Computed values

| crystal | system | method | remark | result |
|---|---|---|---|---|
| w-GaN:Cr with Cr at 8.33% of cation sites | stress-free, one Ga₄₄Cr₄N₄₈ SQS, most favourable unconstrained ferroelectric reversal path identified in a cell of 48 f.u. | r2SCAN | not checked against measurements | ferroelectric switching barrier 105.4 meV per formula unit |
| Li/B co-substituted wurtzite ZnO with cation-site fractions of 8.33% Li and 8.33% B | σ = 0, Zn₄₀Li₄B₄O₄₈ SQS (one configuration), homogeneous P reversal, wurtzite → h-BN-like → inverted wurtzite | r2SCAN | not checked against measurements | ferroelectric switching barrier 157.5 meV per formula unit; energy of the polarization-reversed state with respect to the starting state, for a fixed dopant arrangement -1.9 meV per formula unit; spontaneous polarization Ps (half the switched charge along c) 88.6 μC cm⁻² |
| Si/Ce co-substituted Pca2₁ Hf₀.₅Zr₀.₅O₂ (Si on 3.12% of cation sites, Ce on 3.12% of cation sites) | σ = 0, Hf₁₅Zr₁₅SiCeO₆₄ SQS (one configuration), homogeneous P reversal through Pbcm, O anions traversing the metal planes | r2SCAN+rVV10 | not checked against measurements | ferroelectric switching barrier 158.7 meV per formula unit; energy of the polarization-reversed state with respect to the starting state, for a fixed dopant arrangement 5.8 meV per formula unit; spontaneous polarization Ps (half the switched charge along c) 72.4 μC cm⁻² |
| La–Y co-doped polar o-phase HfO₂ (Pca2_1) with La on 3.12% and Y on 3.12% of cation sites, compensated by vacancies on 1.56% of O sites | σ = 0, Hf₃₀LaYO₆₃ SQS (one configuration), homogeneous P reversal through Pbcm, O anions traversing the metal planes | r2SCAN+rVV10 | not checked against measurements | ferroelectric switching barrier 154.3 meV per formula unit; energy of the polarization-reversed state with respect to the starting state, for a fixed dopant arrangement -3.6 meV per formula unit; spontaneous polarization Ps (half the switched charge along c) 66.2 μC cm⁻² |
| polar orthorhombic (Pca21) HfO2 with Y on 12.5% of the cation sites and W on 6.25% of the cation sites | stress-free, one quasi-random Hf26Y4W2O64 cell, lowest unconstrained path found for polarization reversal in 32 formula units | PBEsol | not checked against measurements; the saddle is unconfirmed; its saddle is one of uniform reversal | ferroelectric switching barrier 27.2 meV per formula unit |
| polar orthorhombic (Pca21) Hf₀.₅Zr₀.₅O₂ with Sc on 12.5% of the cation sites and compensating vacancies on 3.12% of the O sites | (001) film with εxx = εyy = -2% in the film plane, one Hf₁₄Zr₁₄Sc₄O₆₂ SQS supercell, all polar units switched together via the tetragonal phase | r2SCAN+rVV10 | not checked against measurements; the polar phase is strongly distorted | ferroelectric switching barrier 23.8 meV per formula unit; energy of the polarization-reversed state with respect to the starting state, for a fixed dopant arrangement 11.2 meV per formula unit; spontaneous polarization Ps (half the switched charge along c) 44.0 μC cm⁻² |
| w-GaN:In with In at 8.33% of cation sites | biaxially strained (+2%) (0001) film, single Ga₄₄In₄N₄₈ SQS, coherent polarization reversal through the layered hexagonal phase | r2SCAN | not checked against measurements | ferroelectric switching barrier 469.8 meV per formula unit; energy of the polarization-reversed state with respect to the starting state, for a fixed dopant arrangement 0.0 meV per formula unit; spontaneous polarization Ps (half the switched charge along c) 123.5 μC cm⁻² |
| Sr/Ta co-substituted Pca2₁ HfO₂ (Sr on 3.12% of cation sites, Ta on 6.25% of cation sites) | stress-free, one Hf₂₉Ta₂SrO₆₄ SQS, most favourable unconstrained ferroelectric reversal path identified in a cell of 32 f.u. | PBEsol | not checked against measurements | ferroelectric switching barrier 57.3 meV per formula unit |
| La/P co-substituted Pca2₁ Hf₀.₅Zr₀.₅O₂ (La on 3.12% of cation sites, P on 3.12% of cation sites) | stress-free, single Hf₁₅Zr₁₅LaPO₆₄ special quasirandom structure, collective polarization reversal through the nonpolar tetragonal intermediate | r2SCAN+rVV10 | not checked against measurements | ferroelectric switching barrier 32.0 meV per formula unit; energy of the polarization-reversed state with respect to the starting state, for a fixed dopant arrangement -6.8 meV per formula unit; spontaneous polarization Ps (half the switched charge along c) 41.4 μC cm⁻² |
| polar orthorhombic (Pca21) ZrO2 with Be on 3.12% of the cation sites and compensating vacancies on 1.56% of the O sites | (001) film at -2% biaxial strain, one quasi-random Zr31BeO63 cell, lowest unconstrained path found for polarization reversal in 32 formula units | HSE06 on r2SCAN+rVV10 geometries | not checked against measurements | ferroelectric switching barrier 16.1 meV per formula unit |
| Hf₀.₅Zr₀.₅O₂ (Pca2₁) | (011) film with εxx = εyy = +3% in the film plane, one Hf₁₆Zr₁₆O₆₄ SQS supercell, all polar units switched together via the tetragonal phase | LDA | not checked against measurements; the band's highest image may be no saddle; the tetragonal structure is distorted | ferroelectric switching barrier 61.8 meV per formula unit |
| ZrO₂ (Pca2₁) | (101)-oriented layer strained biaxially by +1%, whole-crystal polarization flip in which oxygen goes through the planes of metal atoms, by way of Pbcm | r2SCAN | not checked against measurements | ferroelectric switching barrier 161.6 meV per formula unit; spontaneous polarization Ps (half the switched charge along c) 69.5 μC cm⁻² |
| wurtzite AlN with Ca on 16.7% of the cation sites and Hf on 16.7% of the cation sites | (0001) film at +3% biaxial strain, one quasi-random Al32Ca8Hf8N48 cell, uniform polarization reversal through the layered hexagonal structure | HSE06 on r2SCAN+rVV10 geometries | not checked against measurements | ferroelectric switching barrier 155.9 meV per formula unit |
| Al/Ta co-substituted Pca2₁ HfO₂ (Al on 6.25% of cation sites, Ta on 6.25% of cation sites) | (001) thin film, in-plane biaxial strain 0%, one Hf₂₈Al₂Ta₂O₆₄ quasirandom supercell, homogeneous ferroelectric switching along the Pbcm path in which O²⁻ penetrates the cation planes | PBEsol | not checked against measurements | ferroelectric switching barrier 163.7 meV per formula unit; energy of the polarization-reversed state with respect to the starting state, for a fixed dopant arrangement 2.7 meV per formula unit; spontaneous polarization Ps (half the switched charge along c) 73.4 μC cm⁻² |
| Al–Gd co-doped polar o-phase HfO₂ (Pca2_1) with Al on 6.25% and Gd on 6.25% of cation sites, compensated by vacancies on 3.12% of O sites | zero stress, single Hf₂₈Al₂Gd₂O₆₂ SQS cell, homogeneous polarization switching with polar and spacer layers interchanged | r2SCAN | not checked against measurements; the polar phase is strongly distorted | ferroelectric switching barrier 34.8 meV per formula unit; energy of the polarization-reversed state with respect to the starting state, for a fixed dopant arrangement 26.7 meV per formula unit; spontaneous polarization Ps (half the switched charge along c) 31.9 μC cm⁻² |
| wurtzite AlN with Ca on 16.7% of the cation sites and Zr on 16.7% of the cation sites | (0001) film at +1% biaxial strain, one quasi-random Al32Ca8Zr8N48 cell, lowest unconstrained path found for polarization reversal in 48 formula units | r2SCAN+rVV10 | not checked against measurements | ferroelectric switching barrier 41.4 meV per formula unit |
| wurtzite ZnO with Na on 4.17% of the cation sites and In on 4.17% of the cation sites | stress-free, one quasi-random Zn44Na2In2O48 cell, uniform polarization reversal through the layered hexagonal structure | HSE06 on r2SCAN+rVV10 geometries | not checked against measurements | ferroelectric switching barrier 109.3 meV per formula unit |
| wurtzite GaN with Ca on 16.7% of the cation sites and Ti on 16.7% of the cation sites | (0001) film at +2% biaxial strain, one quasi-random Ga32Ca8Ti8N48 cell, lowest unconstrained path found for polarization reversal in 48 formula units | PBEsol | not checked against measurements | ferroelectric switching barrier 69.1 meV per formula unit |
| polar orthorhombic (Pca21) HfO₂ with Ba on 6.25% of the cation sites and compensating vacancies on 3.12% of the O sites | (001) film, in-plane biaxial strain -2%, a single quasi-random Hf₃₀Ba₂O₆₂ configuration, best (lowest) unconstrained path found for reversing P in 32 f.u. | r2SCAN | not checked against measurements; the path passes a structure below both polar states | ferroelectric switching barrier 14.2 meV per formula unit |
| polar orthorhombic (Pca21) Hf₀.₂₅Zr₀.₇₅O₂ with Y on 6.25% of the cation sites and compensating vacancies on 1.56% of the O sites | stress-free, single Zr₂₃Hf₇Y₂O₆₃ special quasirandom structure, collective polarization reversal through the nonpolar tetragonal intermediate | PBEsol | not checked against measurements | ferroelectric switching barrier 34.9 meV per formula unit; energy of the polarization-reversed state with respect to the starting state, for a fixed dopant arrangement 13.1 meV per formula unit; spontaneous polarization Ps (half the switched charge along c) 49.1 μC cm⁻² |
| Mg/Ti co-substituted wurtzite AlN with cation-site fractions of 16.7% Mg and 16.7% Ti | biaxially strained (-3%) (0001) film, single Al₃₂Mg₈Ti₈N₄₈ SQS, coherent polarization reversal through the layered hexagonal phase | LDA | not checked against measurements | ferroelectric switching barrier 465.2 meV per formula unit; energy of the polarization-reversed state with respect to the starting state, for a fixed dopant arrangement -1.0 meV per formula unit; spontaneous polarization Ps (half the switched charge along c) 141.8 μC cm⁻² |
| Ge/Ti co-substituted Pca2₁ ZrO₂ (Ge on 3.12% of cation sites, Ti on 3.12% of cation sites) | zero stress, single Zr₃₀GeTiO₆₄ SQS cell, homogeneous polarization switching with polar and spacer layers interchanged | PBEsol | not checked against measurements | ferroelectric switching barrier 26.2 meV per formula unit; energy of the polarization-reversed state with respect to the starting state, for a fixed dopant arrangement -0.5 meV per formula unit; spontaneous polarization Ps (half the switched charge along c) 49.1 μC cm⁻² |
| polar orthorhombic (Pca21) ZrO₂ with La on 6.25% of the cation sites and compensating vacancies on 1.56% of the O sites | (001) thin film, in-plane biaxial strain -1%, one Zr₃₀La₂O₆₃ quasirandom supercell, homogeneous ferroelectric switching along the Pbcm path in which O²⁻ penetrates the cation planes | LDA | not checked against measurements | ferroelectric switching barrier 125.9 meV per formula unit; energy of the polarization-reversed state with respect to the starting state, for a fixed dopant arrangement 4.0 meV per formula unit; spontaneous polarization Ps (half the switched charge along c) 65.9 μC cm⁻² |
| Ce-doped polar orthorhombic Hf₀.₅Zr₀.₅O₂ (Pca2₁) with Ce on 12.5% of cation sites | (111) thin film, in-plane biaxial strain 0%, one Hf₁₄Zr₁₄Ce₄O₆₄ quasirandom supercell, homogeneous ferroelectric switching along the Pbcm path in which O²⁻ penetrates the cation planes | r2SCAN+rVV10 | not checked against measurements | ferroelectric switching barrier 148.4 meV per formula unit; energy of the polarization-reversed state with respect to the starting state, for a fixed dopant arrangement 0.1 meV per formula unit; spontaneous polarization Ps (half the switched charge along c) 70.8 μC cm⁻²; Ps (⊥ film plane) 41.2 μC cm⁻² |